Simulation summary

crystal	system	functional	remark	log10 of the gas-surface reaction rate per available site (s⁻¹) at a reactant partial pressure of 1 Torr and 400 °C	log10 of the gas-surface reaction rate per available site (s⁻¹) at a reactant partial pressure of 1 Torr and 600 °C	log10 of the gas-surface reaction rate per available site (s⁻¹) at a reactant partial pressure of 1 Torr and 800 °C	log10 of the gas-surface reaction rate per available site (s⁻¹) at a reactant partial pressure of 1 Torr and 1000 °C	log10(k/s⁻¹) from the adsorbed state at 400 °C	log10(k/s⁻¹) from the adsorbed state at 600 °C
silicon (001)-2x1 passivated with chlorine except at the sites involved	reaction SiH3Cl(g) → SiH2Cl* + H* (dissociative adsorption) at the two atoms of one dimer (bare Si and bare Si), simulation box cross-sectional area: 2.36 nm2	transition-state theory on rev-vdW-DF2//r2SCAN+rVV10	r2SCAN+rVV10 missed its lab check on barriers	4.7	4.1	3.7	3.5	11.2	11.5